Calculations on the (10-1) surface of Ca3GeI2 (C2/m) (slab: large) with the study of adsorption in HSE06 (starting from r²SCAN+rVV10's structures) yield a CO adsorption energy (HSE06) of -0.59 eV.
With the study of adsorption in HSE06 (starting from r²SCAN+rVV10's structures), we obtain for an Al₂HgS₄(010) slab (#7) a CO adsorption energy (HSE06) of -0.57 eV.
With the study of adsorption in HSE06 (starting from r²SCAN+rVV10's structures), we obtain for a ScLiTe₂(0001) slab (#166) (slab: large) a CO adsorption energy (HSE06) of -0.26 eV.
With the study of adsorption in HSE06 (starting from r²SCAN+rVV10's structures), we obtain for a HfMgAc₂Te₆(010) slab (#14) (slab: large) a CO adsorption energy (HSE06) of -0.66 eV.
With the study of adsorption in HSE06 (starting from r²SCAN's structures), we obtain for an Ag₂MnC₂O₆(0001) slab (#148) (slab: large) a CO adsorption energy (HSE06) of -0.56 eV.
With the study of adsorption in HSE06 (starting from r²SCAN's structures), we obtain for the (10-1) surface of MgFeSi2N4 (P21) (slab: large) a CO adsorption energy (HSE06) of -0.63 eV.
Calculations on a half-Heusler zirconium nickel tin(100) slab (#216) (slab: large) with the study of adsorption in HSE06 (starting from r²SCAN's structures) yield a CO adsorption energy (HSE06) of -1.81 eV.
With the study of adsorption in HSE06 (starting from r²SCAN's structures), we obtain for a MgCuAgSiS₄(110) slab (#82) (slab: large) a CO adsorption energy (HSE06) of -0.63 eV.
Calculations on an Al₂AgBr₈(110) slab (#12) with the study of adsorption in HSE06 (starting from r²SCAN+rVV10's structures) yield a CO adsorption energy (HSE06) of -0.01 eV.
Calculations on a palladium(II) fluoride(100) slab (#205) (slab: large) with the study of adsorption in HSE06 (starting from r²SCAN's structures) yield a CO adsorption energy (HSE06) of -1.15 eV.
Calculations on a TiSmO₂N(010) slab (#31) with the study of adsorption in HSE06 (starting from r²SCAN's structures) yield a CO adsorption energy (HSE06) of -0.32 eV.
Calculations on the (101) surface of Sc2Te3 (C2/c) with the study of adsorption in HSE06 (starting from r²SCAN's structures) yield a CO adsorption energy (HSE06) of -0.65 eV.
With the study of adsorption in HSE06 (starting from r²SCAN's structures), we obtain for a spinel zinc chromite(100) slab a CO adsorption energy (HSE06) of -0.49 eV.
Calculations on the (100) surface of Zr3N4 (Pnma) with the study of adsorption in HSE06 (starting from r²SCAN's structures) yield a CO adsorption energy (HSE06) of -1.67 eV.
With the study of adsorption in HSE06 (starting from r²SCAN's structures), we obtain for a Cu₂NdLaO₂Se₂(112) slab (#51) (slab: large) a CO adsorption energy (HSE06) of -0.45 eV.
Calculations on an ottemannite tin sesquisulfide(001) slab with the study of adsorption in HSE06 (starting from r²SCAN+rVV10's structures) yield a CO adsorption energy (HSE06) of 0.01 eV.
Calculations on a Nb₆I₁₃F(010) slab (#36) (slab: large) with the study of adsorption in HSE06 (starting from r²SCAN+rVV10's structures) yield a CO adsorption energy (HSE06) of -0.65 eV.
With the study of adsorption in HSE06 (starting from r²SCAN's structures), we obtain for a Ni₅OF₈(101̄) slab (#12) a CO adsorption energy (HSE06) of -0.60 eV.
With the study of adsorption in HSE06 (starting from r²SCAN's structures), we obtain for a palladium(II) selenide(100) slab (#135) a CO adsorption energy (HSE06) of -0.99 eV.
Calculations on the (010) surface of Ba2ZnP2 (Ibam) with the study of adsorption in HSE06 (starting from r²SCAN's structures) yield a CO adsorption energy (HSE06) of -0.47 eV.
With the study of adsorption in HSE06 (starting from r²SCAN's structures), we obtain for a Nb₂CuNa₃Sb₂O₁₂(001) slab (#2) a CO adsorption energy (HSE06) of -0.96 eV, a H₂O adsorption energy (HSE06) of -0.38 eV and a HSE06 adsorption energy difference (CO minus H₂O) of -0.58 eV.
With the study of adsorption in HSE06 (starting from r²SCAN's structures), we obtain for an AgBi₂TaO₁₀Te₂(110) slab (#2) (slab: large) a CO adsorption energy (HSE06) of -0.30 eV.
With the study of adsorption in HSE06 (starting from r²SCAN+rVV10's structures), we obtain for a stannite-type CoCu₂SiS₄(001) slab (slab: large) a CO adsorption energy (HSE06) of -0.60 eV.
Calculations on the (100) surface of CuGaO2 (Pna21) (slab: large) with the study of adsorption in HSE06 (starting from r²SCAN's structures) yield a CO adsorption energy (HSE06) of -1.00 eV.